With HSE06+BSE, we obtain for zinc blende SrO a binding energy Eb of the lowest-energy direct exciton of 0.691 eV, a lowest bright exciton energy of 4.021 eV and an index of refraction at 589 nm (excitons included) of 1.982. In experiments on SrO (rock-salt, Fm-3m), the refractive index is 1.87 (at 589 nm). Calculations on beta-SeO₂ (ε_biax = +1.6% in the (001) plane) with G0W0+BSE yield a binding energy Eb of the lowest-energy direct exciton of 0.969 eV, a lowest bright exciton energy of 4.769 eV and an index of refraction at 589 nm (excitons included) of 2.102. Experimentally, unstrained SeO2 (P42/mbc) has a refractive index of 1.76 (at 589 nm). With HSE06+BSE, we obtain for SrO2 [Cmcm] (+2% biaxial strain in the (001) plane, other dimensions held) a binding energy Eb of the lowest-energy direct exciton of 2.762 eV. With HSE06+BSE, we obtain for PCl3 [P63] (at 0.5 GPa) a binding energy Eb of the lowest-energy direct exciton of 1.893 eV, a lowest bright exciton energy of 3.422 eV and an index of refraction at 589 nm (excitons included) of 1.897. Calculations on coesite (SiO₂) (ε_biax = +2.4% in the (100) plane) with HSE06+BSE yield a binding energy Eb of the lowest-energy direct exciton of 0.987 eV and an index of refraction at 589 nm (excitons included) of 1.634. Experiment gives unstrained SiO2 (coesite, monoclinic, C2/c) a refractive index of 1.599 (at 589 nm). Experiment gives unstrained SiO2 (α-quartz, P3121) an exciton binding energy of 0.6 eV (single crystal, approximate, absorption edge minus first exciton peak). With G0W0+BSE, we obtain for YScO3 [R3c] a binding energy Eb of the lowest-energy direct exciton of 0.760 eV, a lowest bright exciton energy of 5.963 eV and an index of refraction at 589 nm (excitons included) of 2.094. With HSE06+BSE, we obtain for Zn₃TaVO₈ [Cmc2₁] a binding energy Eb of the lowest-energy direct exciton of 1.110 eV, a lowest bright exciton energy of 4.013 eV and an index of refraction at 589 nm (excitons included) of 2.132. With HSE06+BSE, we obtain for GaAsS₄ [I-4] a binding energy Eb of the lowest-energy direct exciton of 0.602 eV, a lowest bright exciton energy of 2.935 eV and an index of refraction at 589 nm (excitons included) of 2.604. Calculations on SrHfF6 [R-3m] with HSE06+BSE yield a binding energy Eb of the lowest-energy direct exciton of 2.358 eV, a lowest bright exciton energy of 7.146 eV and an index of refraction at 589 nm (excitons included) of 1.597. Calculations on Na₂TlPS₄ [I-42m] with HSE06+BSE yield a binding energy Eb of the lowest-energy direct exciton of 0.736 eV and an index of refraction at 589 nm (excitons included) of 2.469. Calculations on Si2CN4 [Aea2] (+1.5% shear strain between [001] and [100]) with G0W0+BSE yield a binding energy Eb of the lowest-energy direct exciton of 1.551 eV and an index of refraction at 589 nm (excitons included) of 1.850. Calculations on SnGe₃O₆ [R3] (under an applied pressure of 1.5 GPa) with HSE06+BSE yield a binding energy Eb of the lowest-energy direct exciton of 0.462 eV, a lowest bright exciton energy of 3.785 eV and an index of refraction at 589 nm (excitons included) of 2.309.